Computed values

| Formula | System | Theory | Remark | Energy of the molecule beside the bond before it reacts (relative to the free gas and the empty glass) [eV] |
|---|---|---|---|---|
| amorphous Si:H at 10 at.% H concentration (cell composition H₁₂Si₁₀₈) | reaction Si-H + HBr → Si-Br + H2 of one molecule with one Si-H bond, cleaving one typical 1.5 Å bond, attacked Si center with r_Si–H = 1.50 Å and r_Si–Si = 2.38/2.39/2.41 Å, leaving H coordinated by 1 Si | rev-vdW-DF2 on r2SCAN+rVV10 geometries | not checked against measurements; a learned potential made the glass; some cells of the glass have a lower form | 1.06 |
| amorphous-phase Hf₂Si₂O₅N₂ | reaction Si-O + HCl → Si-Cl + H-O of one molecule with one Si-O bond, at one 1.6 Å bond picked for a low transition state and for a low product, with the attacked Si bonded to 3 O and 1 N, and the leaving O to 1 Si and 1 Hf at an angle of 137° to the bond | r2SCAN+rVV10 | not checked against measurements; a learned potential made the glass; the search is unsure in glasses with a metal | 0.13 |
| carbon-doped oxide (SiCOH) with one CH3 for every three Si (amorphous Si₃₀C₁₀O₅₅H₃₀ model) | reaction Si-CH3 + H2S → Si-SH + CH4 of one molecule with one Si-CH3 bond, attack on Si bonded to 3 O and 1 C, cleaving one 1.84 Å bond to C that carries 3 H and 1 Si, at 109°, 111° and 112° to that bond, site chosen for low TS energy | r2SCAN+rVV10 | not checked against measurements; the glass is a bond-switching model | -0.44 |
| Si₂₈B₆P₄O₇₅ model of BPSG with three B and two P for every 14 Si | reaction P=O + H2 → P(H)-OH of one molecule with one P=O bond, at one 1.46 Å bond picked for a low transition state, with the attacked P bonded to O at 1.46, O at 1.55, O at 1.57 and O at 1.57 Å, and the double bond's O to 1 P | r2SCAN+rVV10 | not checked against measurements; the glass is a bond-switching model | 0.21 |